At the WC level, VTaO₄ (I4̄m2, no. 119) (ISPIN = 1) (remark: doubtful: it includes the strain energy of another functional's geometry) shows an energy relative to the ferromagnetic start of 363.8 meV per V atom.

At the Stillinger-Weber (force field) level, CdZnSeTe (P3m1) shows a lowest optical phonon at the zone centre (negative if imaginary) of 69.07 cm⁻¹.

At the LDA level, a two-dimensional (2D) nanosheet of Ga₃Te₂Se shows a theoretical smallest direct gap of 1.479 eV.

According to GGA-PBEsol, Zn₂STe (P3m1, no. 156) has a lattice constant a of 4.034 Å, a lattice constant c of 6.638 Å, a density of 5.156 g/cm³ and a mean distance to the nearest neighbour of 2.400 Å.